[r2SCAN+rVV10 on rescaled PBEsol geometries] NiAl [Pm-3m], atomic oxygen adsorbed on the (110) surface, bulk-terminated stepped (5 4 -1) surface with steps along [1-11] and 10.5 Å wide terraces, O adsorbed at the terrace centre at one atom per 9.9 Å of step, bonded to 2 Al and 1 Ni of the terrace (remark: not checked against measurements): relative energy ΔE with respect to the most favorable terrace site = 0.03 eV